Computed values

Compound	Symmetry	Case	Theory	Remark	Result
SrBi₂B₄O₁₀	P1̄	hole transport	HSE06 + spin-orbit coupling	-	highest power factor over relaxation time (300 K) 11 ×10¹⁰ W/(m K² s); highest power factor over relaxation time (600 K) 10 ×10¹⁰ W/(m K² s); highest power factor over relaxation time (900 K) 10 ×10¹⁰ W/(m K² s)
SrLaAuS₃	Cmcm	hole transport	r2SCAN + spin-orbit coupling	-	highest power factor over relaxation time (300 K) 6.6 ×10¹⁰ W/(m K² s); highest power factor over relaxation time (600 K) 19 ×10¹⁰ W/(m K² s); highest power factor over relaxation time (900 K) 29 ×10¹⁰ W/(m K² s)
TbAuGe	P63mc	electrons	r2SCAN + spin-orbit coupling	The undoped crystal's own electrons and holes change the coefficient by 10 μV/K or more up to 10²¹ per cm³ at 300 K, up to 10²¹ at 600 K and up to 10²¹ at 900 K, and the second set's often at heavier doping and lower temperature too. Those values hang on the overlap, and on giving electrons and holes the same relaxation time. r2SCAN can close a real gap. In the DFT code and without spin-orbit coupling, HSE06 gives these bands no gap	highest power factor over relaxation time (300 K) 20 ×10¹⁰ W/(m K² s); highest power factor over relaxation time (600 K) 32 ×10¹⁰ W/(m K² s); highest power factor over relaxation time (900 K) 30 ×10¹⁰ W/(m K² s)
gallium vanadate (GaVO₄)	Cmcm	n-type carriers	r2SCAN + spin-orbit coupling	-	highest power factor over relaxation time (300 K) 27 ×10¹⁰ W/(m K² s); highest power factor over relaxation time (600 K) 32 ×10¹⁰ W/(m K² s); highest power factor over relaxation time (900 K) 29 ×10¹⁰ W/(m K² s)
ScNbIr2Sb2	Pmn21	electrons	r2SCAN + spin-orbit coupling	The undoped crystal's own electrons and holes change the coefficient by 10 μV/K or more up to 10¹⁸ per cm³ at 600 K and up to 10¹⁹ at 900 K, and the second set's often at heavier doping and lower temperature too. Those values hang on the gap, and on giving electrons and holes the same relaxation time. HSE06 gives these bands a gap of 0.94 eV	highest power factor over relaxation time (300 K) 6.7 ×10¹⁰ W/(m K² s); highest power factor over relaxation time (600 K) 18 ×10¹⁰ W/(m K² s); highest power factor over relaxation time (900 K) 29 ×10¹⁰ W/(m K² s)
Cu2In2Se3S	C2	electrons	r2SCAN + spin-orbit coupling	The undoped crystal's own electrons and holes change the coefficient by 10 μV/K or more up to 10¹⁸ per cm³ at 600 K and up to 10¹⁹ at 900 K, and the second set's often at heavier doping and lower temperature too. Those values hang on the gap, and on giving electrons and holes the same relaxation time. r2SCAN usually makes a gap too narrow. HSE06 gives these bands a gap of 0.85 eV	highest power factor over relaxation time (with a coefficient of at least 100 microvolt per K, 600 K) 2.2 ×10¹⁰ W/(m K² s); highest power factor over relaxation time (with a coefficient of at least 100 microvolt per K, 900 K) 4.2 ×10¹⁰ W/(m K² s)
lutetia (Lu₂O₃)	R3̄c	n-type carriers	HSE06 + spin-orbit coupling	-	highest power factor over relaxation time (300 K) 2.6 ×10¹⁰ W/(m K² s); highest power factor over relaxation time (600 K) 7.1 ×10¹⁰ W/(m K² s); highest power factor over relaxation time (900 K) 13 ×10¹⁰ W/(m K² s)
Cu2SiS3	Cmc21	holes	HSE06 + spin-orbit coupling	-	highest power factor over relaxation time (300 K) 7.5 ×10¹⁰ W/(m K² s); highest power factor over relaxation time (600 K) 26 ×10¹⁰ W/(m K² s); highest power factor over relaxation time (900 K) 45 ×10¹⁰ W/(m K² s)
CsYMo₂O₈	P2/c	n-type carriers	r2SCAN + spin-orbit coupling	-	highest power factor over relaxation time (300 K) 7.2 ×10¹⁰ W/(m K² s); highest power factor over relaxation time (600 K) 11 ×10¹⁰ W/(m K² s); highest power factor over relaxation time (900 K) 13 ×10¹⁰ W/(m K² s)
YAuSn	P6₃mc	n-type carriers	r2SCAN + spin-orbit coupling	The undoped crystal's own electrons and holes change the coefficient by 10 μV/K or more up to 10²¹ per cm³ at 300 K, up to 10²¹ at 600 K and up to 10²¹ at 900 K, and the second set's often at heavier doping and lower temperature too. Those values hang on the overlap, and on giving electrons and holes the same relaxation time. r2SCAN can close a real gap. HSE06 gives these bands no gap	highest power factor over relaxation time (300 K) 6.8 ×10¹⁰ W/(m K² s); highest power factor over relaxation time (600 K) 17 ×10¹⁰ W/(m K² s); highest power factor over relaxation time (900 K) 22 ×10¹⁰ W/(m K² s)
yttrium orthoaluminate (YAlO₃)	R3̄c	n-type carriers	r2SCAN + spin-orbit coupling	-	highest power factor over relaxation time (300 K) 13 ×10¹⁰ W/(m K² s); highest power factor over relaxation time (600 K) 32 ×10¹⁰ W/(m K² s); highest power factor over relaxation time (900 K) 57 ×10¹⁰ W/(m K² s)
Ag₂SiTe₃	Cc	n-type carriers	HSE06 + spin-orbit coupling	-	highest power factor over relaxation time (300 K) 8.7 ×10¹⁰ W/(m K² s); highest power factor over relaxation time (600 K) 19 ×10¹⁰ W/(m K² s); highest power factor over relaxation time (900 K) 26 ×10¹⁰ W/(m K² s)